Computed values

| Compound | Symmetry | Theory | Result |
|---|---|---|---|
| AuTeCl | P2₁/c | r2SCAN+rVV10 | shortest Au–Cl distance 2.39 Å; shortest Au–Te distance 2.61 Å |
| ordered InSe₀.₅S₀.₅ | R3m | r2SCAN+rVV10 | E_f -0.58 eV atom⁻¹ |
| Ti2Te3 | R-3 | r2SCAN+rVV10 | C11 97.2 GPa; C12 25.0 GPa; C13 33.4 GPa; C33 92.4 GPa; C44 55.0 GPa; C14 1.3 GPa |
| PtSi4P4 | P1 | r²SCAN | K/G 1.58; longitudinal wave velocity 6.67 km s⁻¹; transverse sound velocity 3.91 km s⁻¹; average sound velocity 4.33 km s⁻¹; characteristic Debye temperature Θ 493 K; minimum lattice thermal conductivity 1.2 W/m·K |
| Hf4Fe2Al5 | P2/m | r²SCAN | local magnetic moment on Fe 1.38 Bohr magnetons |
| Ru₃Sc₃GeP₂ | P-62m | r²SCAN | ε2^inter(3 eV) 20; ε2^inter(5 eV) 8.5 |
| Pd12Cu3Sn | P4/mmm | r²SCAN | average interband contribution to Im(ε) in the 800–2500 nm range 49 |
| SnBa₂ | Fm-3m | r²SCAN | E above hull 44 meV per atom; cohesive energy 3.17 eV atom⁻¹; calculated density 4.37 g/cc; formation energy with SOC -0.727 eV atom⁻¹ |
| epsilon-nickel nitride | - | r²SCAN | average Bader volume of Ni 10.3 Å³; average Bader volume of N 7.6 Å³ |
| Mg3Rh5Si2 | P4/mbm | r²SCAN | average Bader volume of Mg 5.6 Å³; average Bader volume of Rh 22.5 Å³; average Bader volume of Si 9.7 Å³ |
| CuNa₂F₄ | P2₁/c | r2SCAN+U | average Bader volume of Na 8.0 Å³; average Bader volume of Cu 9.2 Å³; average Bader volume of F 14.6 Å³ |
| NiMoTi₂ | P4/mmm | r²SCAN | ε2^inter(3 eV) 18; ε2^inter(5 eV) 10 |
| C₁₉H₁₄F₃OP | P-1 | r2SCAN+rVV10 | average Bader volume of C 11.2 Å³; average Bader volume of H 6.3 Å³; average Bader volume of P 5.0 Å³; average Bader volume of O 18.6 Å³; average Bader volume of F 14.6 Å³ |
| C17H16ClN3O2 | P-1 | r2SCAN + SOC | spin-splitting energy ΔE (VB) 0.00 meV; VB spin-splitting coefficient α 0.00 eV Å; energy separation of the spin-split conduction bands 0.00 meV; spin-splitting coefficient αCB 0.00 eV Å |
| Ni₂FeV | P4/mmm | r²SCAN | ε2^inter(0.5 eV) 66; ε2^inter(0.75 eV) 37; ε2^inter(1 eV) 34; ε2^inter(1.25 eV) 41; ε2^inter(1.5 eV) 44; ε2^inter(2 eV) 43 |
| AuPd₃Ni₂ | P4/mmm | r²SCAN | unscreened plasma frequency 5.88 eV; vF,rms 4.41 ×10⁵ m/s; product of resistivity and mean free path 8.66 ×10⁻¹⁶ Ω m²; minimum plasma frequency 5.34 eV; highest plasma frequency ωp in any direction 6.14 eV; resistivity scaling figure of merit ρλ for the best axis 7.71 ×10⁻¹⁶ Ω m² |
| TaNb4Mn5 | P4/mmm | r²SCAN | ε1 at 633 nm 21; imaginary part of the dielectric constant at a wavelength of 633 nm 45 |
| C₁₈H₂₆ | P-1 | HSE06 | theoretical lowest direct bandgap 3.87 eV; theoretical band gap with SOC 3.75 eV |
| CrMn₃Li₃O₈ | C2/m | r2SCAN+U | occupation n_3d per Mn atom 4.9; centroid of the occupied Mn 3d PDOS (E_VBM = 0) -4.36 eV; occupation n_3d per Cr atom 4.1; centroid of the occupied Cr 3d PDOS (E_VBM = 0) -2.52 eV; occupation n_2p per O atom 5.1; centroid of the occupied O 2p PDOS (E_VBM = 0) -3.89 eV |
| C12H8Ag2FeN8 | C2/c | r2SCAN+rVV10 | E(VB) − E(VB−1) 0.00 eV |
| SnLaBa | I4/mmm | r²SCAN | occupation n_5s per Sn atom 1.5; tin 5s band centre (filled states only, Fermi level at zero) -6.54 eV; occupation n_5p per Sn atom 3.7; tin 5p band centre (filled states only, Fermi level at zero) -1.15 eV |
| La2Pt4AsP3 | P-4m2 | r²SCAN | CIE L* 72; a* (CIELAB colour) 1; b* (CIELAB color) 0.00; CIELAB chroma C* 1 |
| AuCsSe₂ | Cmcm | r2SCAN + SOC | spin-splitting energy ΔE (VB) 0.00 meV; VB spin-splitting coefficient α 0.00 eV Å; energy separation of the spin-split conduction bands 0.00 meV; spin-splitting coefficient αCB 0.00 eV Å |
| AlPd₂Sr₂ | C2/c | r²SCAN | unscreened intraband plasma energy 2.64 eV; minimum unscreened ħω_p over polarizations 1.98 eV; energy of the lowest plasmon mode 7.48 eV; Q_LSP (−ε′/ε″) at 633 nm 0.69; solar absorptance at zero transmittance 37 %; VLT (10 nm film) 39 % |